DFT results

crystal, symmetry, case, functional, remark, result
Sc4FeZn, P4/mmm, -, PBEsol+DMFT, -, calculated bandgap energy 0.00 eV
PuRu2, Fd-3m, -, optB86b-vdW, -, DOS within ~0.2 eV of E_F 2.520 states/eV per atom; DOS spin polarization near E_F 57.18 %; maximum spin magnetic moment on a single atom 4.758 μB
SnBiTe3, P21/m, -, GAM, -, optical reflectance for 589 nm light 55.27 %; real refractive index (589 nm) 4.978; Im(ñ) at 589 nm 2.962; real refractive index (193 nm) 0.801; Im(ñ) at 193 nm 1.667
AuAgIn2, P3m1, pressurized to 2 GPa, DFT-PBEsol, doubtful, average Fermi velocity 9.619 10⁵ m/s